We ran PBEsol on UAg$_2$Tl$_2$Se$_4$ (010) in C2/m (8.3 Å thick) and found that its net magnetic moment μ is 0.22 Bohr magnetons per atom.
We ran r²SCAN on Pd$_2$Ni (001) in I4/mmm (10.9 Å thick) and found that its net magnetic moment μ is 0.55 Bohr magnetons per atom.
When FeIrB (100) in Fdd2 (8.4 Å thick) is calculated with HSE06, the net magnetic moment μ is 1.02 Bohr magnetons per atom.
When the (010) surface of V2TaNbO8 in Immm (9.8 Å film) is calculated with PBEsol, the net magnetic moment μ is 0.29 Bohr magnetons per atom.